crystal  symmetry  case  theory  remark  result  lab value
trigonal HfZr2Se6  No. 164  -  r2SCAN+rVV10  -  volume 25 Å3/atom  -
rhombohedral magnesium zirconium trioxide (MgZrO3)  No. 161  -  derived from a search for surface states (r2SCAN)  may differ on a face or cut of like energy  semilocal E_g(surface)/E_g(bulk) 85 %  -
CrAl15Sb12As4  R3m  -  r2SCAN+rVV10  -  total magnetic moment per atom 0.0 μB/atom  -
δ-tungsten monocarbide  -  -  GGA-PBEsol  -  formation energy per atom -0.2 eV/atom  formation enthalpy -9.1 kcal/mol (hexagonal)
CaIrGa  Pnma  -  r²SCAN  -  volume 19 Å3/atom  -
La2MgNiO6  R-3  -  r2SCAN+U  -  crystal elongation from the Wulff construction 1; flatness of the equilibrium crystal habit 1.01; area fraction of the dominant facet family in the Wulff shape 48 %; Wulff-averaged surface energy 1.41 J/m^2; formation energy at a particle size of 5 nm -2.699 eV/atom; ECS sphericity 0.92  -
monoclinic Nb18Ga11Sb  No. 5  -  r²SCAN  -  formation energy per atom -0.4 eV/atom  -
orthorhombic Cs2Ag2TiTe4  No. 21  neutral Ag-site vacancy  r2SCAN+rVV10  -  M_tot(with vacancy) − M_tot(pristine) 0.00 Bohr magnetons  -